Computed values

Calculations on Sr3Nb2ZrO9 (space group P-3m1) with SevenNet-l3i5 (machine-learned potential) yield a Hill-averaged shear modulus GH of 64.59 GPa, a polycrystalline Young's modulus (Hill) of 171.4 GPa, a C11 of 247.5 GPa, a C12 of 113.0 GPa, a C13 of 134.0 GPa and a C33 of 227.4 GPa.
Calculations on Ti4B3C (space group Pm) with PET-OMAD-S (machine-learned potential) yield a Hill-averaged shear modulus GH of 181.7 GPa and a polycrystalline Young's modulus (Hill) of 420.9 GPa.
With PET-OMAD-S (machine-learned potential), we obtain for LiPd7 (space group Fm-3m, cubic) a Hill-averaged shear modulus GH of 51.11 GPa, a polycrystalline Young's modulus (Hill) of 139.5 GPa, a C11 of 206.3 GPa, a C12 of 153.8 GPa, a C44 of 79.62 GPa and a Poisson's ratio (Voigt–Reuss–Hill average) of 0.364.
Calculations on TlLiTi4O8 (space group F-43m) with MACE-MPA-0 (machine-learned potential) yield a Hill-averaged shear modulus GH of 25.67 GPa, a polycrystalline Young's modulus (Hill) of 71.74 GPa, a C11 of 149.6 GPa, a C12 of 99.94 GPa and a C44 of 26.23 GPa.